Simulation summary

Task: estimate the r2SCAN+rVV10 result for TlBCl4 (space group P-421c).
Answer: m$_n$* parallel to the (001) plane 1.0 m0 and effective mass of electrons along the crystallographic c axis 0.94 m0

Q: What does r2SCAN+U+rVV10 give for (NH$_4$)$_2$MnCl$_6$ (space group No. 87)?
A: The m$_n$* parallel to the (001) plane is 0.98 m0 and the effective mass of electrons along the crystallographic c axis is 3.8 m0.

Q: What does r2SCAN+rVV10 give for K3SnGe2Br9 (space group P-3m1)?
A: The m$_n$* parallel to the (001) plane is 0.27 m0 and the effective mass of electrons along the crystallographic c axis is 0.22 m0.

Task: estimate the r2SCAN+U result for the barium yttrium cobalt oxide Ba$_2$YCoO$_5$ (space group No. 4).
Answer: effective electron mass along a* 14 m0 and effective mass of electrons along the crystallographic c axis 38 m0

Task: estimate the r2SCAN+rVV10 result for RbK2In3Br6 (space group C2/m, No. 12).
Answer: effective mass of electrons at an angle of 20° to [101] 0.39 m0, electron mass parallel to the b-axis 0.40 m0 and effective mass of electrons at an angle of 21° to [10$\bar{1}$] 0.66 m0

Task: estimate the r2SCAN+rVV10 result for RbTl$_2$SF (space group No. 11).
Answer: electron mass parallel to the b-axis 0.30 m0, electron mass in a direction 2° away from the perpendicular to the b–c plane 0.57 m0 and electron effective mass at 2° from the c axis 1.8 m0

Task: estimate the r2SCAN result for the lithium strontium niobium oxide Li$_6$Sr$_3$Nb$_2$O$_{11}$ (space group No. 51).
Answer: electron effective mass along a 1.9 m0, electron mass parallel to the b-axis 2.6 m0 and effective mass of electrons along the crystallographic c axis 5.8 m0

Task: estimate the r2SCAN+U+rVV10 result for the sodium vanadium chloride Na$_5$VCl$_8$ (space group No. 65).
Answer: electron effective mass along a 11 m0 and effective mass of electrons along the crystallographic c axis 12 m0

Task: estimate the r2SCAN result for the copper magnesium oxide CuMg$_9$O$_{10}$ (space group No. 12).
Answer: electron mass parallel to the b-axis 8.8 m0

Task: estimate the r2SCAN+rVV10 result for Sr$_6$AsP$_2$N (space group No. 14).
Answer: electron effective mass at 12° from the c axis 0.28 m0 and m$_e$* perpendicular to that axis 0.23 m0

Task: estimate the r2SCAN result for Pm$_6$CrSi$_2$S$_{14}$ (space group No. 1).
Answer: electron mass in a direction 2° away from the perpendicular to the b–c plane 0.65 m0, electron effective mass at 3° from c* 1.4 m0 and electron mass parallel to the b-axis 2.5 m0

Q: What does r2SCAN+rVV10 give for C$_8$H$_{14}$O$_{12}$Zn (space group No. 2)?
A: The electron effective mass at 7° from the b axis is 1.9 m0, the m$_e$* (7° from [100]) is 3.2 m0 and the electron effective mass at 2° from c* is 46 m0.

Task: estimate the r2SCAN result for SrCa$_3$(CO$_3$)$_4$ (space group No. 155).
Answer: m$_n$* parallel to the (001) plane 1.2 m0 and effective mass of electrons along the crystallographic c axis 3.2 m0

Task: estimate the r2SCAN+rVV10 result for Fr3NaBr4 (space group Cmmm).
Answer: electron mass parallel to the b-axis 0.35 m0, electron effective mass along a 0.36 m0 and effective mass of electrons along the crystallographic c axis 0.36 m0

Q: What does r2SCAN+rVV10 give for Ag$_2$HgSI$_2$ (space group No. 36)?
A: The effective mass of electrons along the crystallographic c axis is 0.24 m0, the electron mass parallel to the b-axis is 0.27 m0 and the electron effective mass along a is 0.34 m0.

Q: What does r2SCAN+rVV10 give for the cesium barium protactinium sulfide CsBaPaS$_4$ (space group No. 107)?
A: The m$_n$* parallel to the (001) plane is 2.1 m0.